First-principles data

Task: estimate the r²SCAN result for a vacancy on the Si sublattice neighboring a B dopant on a Si site in nickel disilicide (NiSi2) (Fm-3m) (in the most stable geometry along its diffusion pathway) (remark: not checked against measurements).
Answer: relaxation volume ΔV_rel -20.5 Å³

Q: What does HSE give for a B dopant on a Be site in α-beryllium monoxide (most stable configuration of each charge state) (remark: not checked against measurements)?
A: The V_rel (q = +1, EF = VBM) is -2.3 Å³, the relaxation volume of the defect with charge +1, electron chemical potential at the CBM is 5.7 Å³, the ∂E^f/∂ε_biax, (001) plane, tensile ε > 0, q = +1, EF = VBM is 111 meV/% and the ∂E_form/∂ε for [100] uniaxial loading with free lateral relaxation, tensile strain positive, charge +1, Fermi energy at the VBM is 42 meV/%.

Task: estimate the r²SCAN result for a vacancy on the O sublattice neighboring a F dopant on an O site in monoclinic hafnium(IV) oxide (P2_1/c) (in the most stable geometry along its diffusion pathway) (remark: the pair may not be bound; a rival form or path lies close; not checked against measurements).
Answer: V_rel (q = +3, EF = VBM) -0.8 Å³ and relaxation volume of the defect with charge +3, electron chemical potential at the CBM 1.8 Å³

Q: What does HSE give for an interstitial Pt atom in beta-trisilicon tetranitride (most stable configuration of each charge state) (remark: not checked against measurements)?
A: The V_rel (q = -2, EF = VBM) is 4.2 Å³, the relaxation volume of the defect with charge -2, electron chemical potential at the CBM is -0.3 Å³, the ∂E^f/∂ε_biax, (001) plane, tensile ε > 0, q = -2, EF = VBM is -17 meV/% and the ∂E_form/∂ε for [100] uniaxial loading with free lateral relaxation, tensile strain positive, charge -2, Fermi energy at the VBM is -5 meV/%.

Q: What does HSE give for a Si dopant on an Al site in rhombohedral lanthanum aluminium oxide (R-3c) (most stable configuration of each charge state) (remark: rough, as the host's stress is far from linear; not checked against measurements)?
A: The V_rel (q = +1, EF = VBM) is -4.5 Å³, the relaxation volume of the defect with charge +1, electron chemical potential at the CBM is -5.9 Å³, the ∂E^f/∂ε_biax, (001) plane, tensile ε > 0, q = +1, EF = VBM is 93 meV/% and the ∂E_form/∂ε for [100] uniaxial loading with free lateral relaxation, tensile strain positive, charge +1, Fermi energy at the VBM is 21 meV/%.

Task: estimate the r²SCAN result for diffusion of interstitial H in rhodium monosilicide (RhSi) (Pnma) (rate-limiting transition state for 3D diffusion, H with 1 Rh and 1 Si neighbors) (remark: rough, from a coarse k-mesh).
Answer: relaxation volume ΔV_rel 3.0 Å³

Q: What does HSE give for an interstitial O atom in CuAu-I ordered In0.5Ga0.5As (ordered alloy, at the energy minimum of the migration path) (remark: a rival form or path lies close; not checked against measurements)?
A: The relaxation volume ΔV_rel of the 0 charge state is 13.9 Å³.

Task: estimate the r²SCAN result for a vacancy on the B sublattice neighboring a C dopant on a B site in c-boron nitride (most stable configuration of each charge state) (remark: not checked against measurements).
Answer: relaxation volume ΔV_rel of the 0 charge state -0.2 Å³, minimum dE_f/dε over defect orientations for biaxial tensile strain in the (001) plane, charge state 0 -25 meV/%, largest (most positive or least negative) strain derivative of the formation energy among defect orientations, (001) biaxial tension, q = 0 21 meV/%, lowest slope of formation energy vs. tensile strain among defect orientations, uniaxial stress along [110], charge 0 -52 meV/% and strain derivative of the defect formation energy for uniaxial stress along [110] (tensile strain positive), charge state 0, maximum over defect orientations 37 meV/%

Task: estimate the HSE result for a Hf dopant on an Al site in aluminium nitride (AlN) (most stable configuration of each charge state) (remark: not checked against measurements).
Answer: relaxation volume ΔV_rel of the 0 charge state 9.5 Å³, slope of the defect formation energy versus biaxial strain in the (001) plane (tensile positive) for charge state 0 -206 meV/%, lowest slope of formation energy vs. tensile strain among defect orientations, uniaxial stress along [100], charge 0 -78 meV/% and strain derivative of the defect formation energy for uniaxial stress along [100] (tensile strain positive), charge state 0, maximum over defect orientations -64 meV/%

Q: What does r²SCAN give for a substitutional Sn dopant neighboring a substitutional Al dopant in elemental silicon (Si) (most stable configuration of each charge state) (remark: the pair may not be bound)?
A: The V_rel (q = -1, EF = VBM) is 16.5 Å³, the relaxation volume of the defect with charge -1, electron chemical potential at the CBM is 19.4 Å³, the ∂E^f/∂ε_biax, (001) plane, tensile ε > 0, q = -1, EF = VBM is -127 meV/%, the strain derivative of the defect formation energy for uniaxial stress along [110] (tensile strain positive), charge state -1, EF at the VBM, minimum over defect orientations is -62 meV/% and the maximum strain derivative of the defect formation energy over orientations, uniaxial tension along [110], charge state -1, Fermi level at the VBM is -57 meV/%.

Task: estimate the RPBE result for a Ni dopant on a Co site in FeSi-type cobalt monosilicide (remark: not checked against measurements).
Answer: relaxation volume ΔV_rel 0.7 Å³, strain derivative of the formation energy under tensile biaxial strain in the (001) plane -11 meV/% and dE_f/dε (uniaxial stress ∥ [100], tensile ε > 0) -4 meV/%

Task: estimate the HSEsol result for a vacancy on the O sublattice neighboring an Al dopant on a Sn site in cassiterite (tin(IV) oxide) (most stable configuration of each charge state) (remark: not checked against measurements).
Answer: V_rel (q = +2, EF = VBM) -5.0 Å³ and relaxation volume of the defect with charge +2, electron chemical potential at the CBM 12.1 Å³

Task: estimate the DD-r2SCAN result for Fe on Zn's site in wurtzite ZnO (P63mc) (in its lowest form at each charge) (remark: not checked against measurements).
Answer: relaxation volume ΔV_rel of the 0 charge state 1.6 Å³, slope of the defect formation energy versus biaxial strain in the (001) plane (tensile positive) for charge state 0 -24 meV/%, lowest slope of formation energy vs. tensile strain among defect orientations, uniaxial stress along [100], charge 0 -11 meV/% and strain derivative of the defect formation energy for uniaxial stress along [100] (tensile strain positive), charge state 0, maximum over defect orientations 1 meV/%

Q: What does r²SCAN give for a vacancy of Si in α-MoSi2 (I4/mmm) (remark: not checked against measurements)?
A: The relaxation volume ΔV_rel is -3.2 Å³, the strain derivative of the formation energy under tensile biaxial strain in the (001) plane is 257 meV/% and the dE_f/dε (uniaxial stress ∥ [100], tensile ε > 0) is 98 meV/%.

Q: What does RPBE give for Re on Mo's site in Mo (Im-3m) (remark: the same calculation in PBEsol missed its lab check)?
A: The relaxation volume ΔV_rel is -0.9 Å³, the strain derivative of the formation energy under tensile biaxial strain in the (110) plane is 16 meV/% and the dE_f/dε (uniaxial stress ∥ [100], tensile ε > 0) is 7 meV/%.

Task: estimate the r²SCAN result for Co on Al's site in Ni2Al3 (P-3m1) (the 1a Al site).
Answer: point-defect relaxation volume from a 180-site supercell calculation -1.3 Å³, nearest defect atom–Ni distance 2.41 Å, Bader net charge of the cobalt atom forming the defect 0.15 e and on-site magnetic moment of the Co point defect, component along the net moment of the supercell 1.98 μB

Task: estimate the HSEsol result for a Co dopant on a Si site in 4H-carborundum (most stable configuration of each charge state) (remark: not checked against measurements).
Answer: relaxation volume ΔV_rel of the 0 charge state 0.9 Å³, slope of the defect formation energy versus biaxial strain in the (001) plane (tensile positive) for charge state 0 53 meV/% and strain derivative of the defect formation energy under uniaxial tension along [100], charge state 0 21 meV/%

Q: What does r²SCAN give for Ge on Ti's site in anatase TiO2 (I41/amd) (in its lowest form at each charge) (remark: not checked against measurements)?
A: The V_rel (q = +1, EF = VBM) is -1.0 Å³ and the relaxation volume of the defect with charge +1, electron chemical potential at the CBM is -1.6 Å³.

Q: What does r²SCAN give for a vacancy on the Ti sublattice neighboring a Sn dopant on a Ti site in C54-titanium disilicide (in the most stable geometry along its diffusion pathway) (remark: a rival form or path lies close; not checked against measurements)?
A: The relaxation volume ΔV_rel is 8.5 Å³.

Q: What does r²SCAN give for an interstitial O atom in copper (Cu) (in the most stable geometry along its diffusion pathway) (remark: the same calculation in PBEsol missed its lab check)?
A: The relaxation volume ΔV_rel is 11.4 Å³.

Q: What does r²SCAN give for an interstitial F atom in elemental ruthenium (Ru) (P6_3/mmc)?
A: The point-defect relaxation volume from a 216-site supercell calculation is 14.1 Å³, the nearest defect atom–Ru distance is 1.94 Å and the Bader net charge of the fluorine atom forming the defect is -0.70 e.

Q: What does r²SCAN give for a F dopant on an O site in ordered Hf0.5Zr0.5O2 (Pc) (atomically ordered alloy, global-minimum geometry for each charge state q) (remark: not checked against measurements)?
A: The V_rel (q = +1, EF = VBM) is 0.5 Å³, the relaxation volume of the defect with charge +1, electron chemical potential at the CBM is 2.6 Å³, the ∂E^f/∂ε_biax, (001) plane, tensile ε > 0, q = +1, EF = VBM is -10 meV/% and the ∂E_form/∂ε for [100] uniaxial loading with free lateral relaxation, tensile strain positive, charge +1, Fermi energy at the VBM is -23 meV/%.

Task: estimate the r²SCAN result for a substitutional Sn dopant in hcp titanium (remark: the same calculation in PBEsol missed its lab check).
Answer: relaxation volume ΔV_rel 3.4 Å³, strain derivative of the formation energy under tensile biaxial strain in the (001) plane -1 meV/% and dE_f/dε (uniaxial stress ∥ [100], tensile ε > 0) 0 meV/%

Q: What does GGA-PBEsol give for an interstitial Ca atom in α-quartz silicon(IV) oxide (P3_221) (in the most stable geometry along its diffusion pathway) (remark: not checked against measurements)?
A: The V_rel (q = +2, EF = VBM) is 13.5 Å³ and the relaxation volume of the defect with charge +2, electron chemical potential at the CBM is 38.5 Å³.